First-principles data

RPBE//r2SCAN+rVV10 predicts that the ligand transfer F* + AlCl(CH3)2 → CH3* + AlFCl(CH3), which hands CH3 to a top Si atom (originally bonded to 3 O and 1 F) on (101) surface of α-cristobalite SiO2 with 4.9 F/nm² (1.63 nm² cell) (remark: r2SCAN+rVV10 missed its lab check on barriers; a higher saddle may lie on the way) has a backward barrier from the adsorbed product state of 1.60 eV.
r2SCAN+rVV10 gives the reaction PH3(g) → PH2* + H* (dissociative adsorption) at two atoms of one trimer (bare As and bare As) on clean (111)B surface of InAs with 2×2 reconstruction (1.92 nm² cell) (remark: this method missed its lab check on barriers; other bonds change too) a reverse activation barrier Ea(rev) of 0.64 eV.
RPBE//r2SCAN+rVV10 gives the reaction CH3* + H* → CH4(g) (recombinative desorption) at facing atoms of two dimer rows (Si-CH3 and Ge-H) on otherwise clean Si(001)-2×1 (2.36 nm² cell) (remark: r2SCAN+rVV10 missed its lab check on barriers; a bare dimer is flat rather than buckled in some state; a spin crossing wasn't calculated; a structure isn't fully relaxed) a backward activation energy from the adsorbed product complex of 1.17 eV.
HSE06 gives oxygen vacancy (V_O) in the vicinity of the GeO2/Ge(001) interface (2.1 Å into the amorphous GeO2 from interface 1, total charge +1, reaction: Ge-H-Ge → Ge-Ge + H on a nearby anion) (remark: one path at one site in one model; the products have a lower arrangement; not checked against measurements) a backward barrier of 2.49 eV and a ΔE_rxn of -1.14 eV.